[rev-vdW-DF2] N2O on Co(0001) (remark: some starts fell apart, so it may be short-lived): shortest bond from adsorbate N to surface Co = 1.86 Å, shortest bond from adsorbate O to surface Co = 1.91 Å, N-N bond length within the adsorbate = 1.32 Å, N-O bond length within the adsorbate = 1.38 Å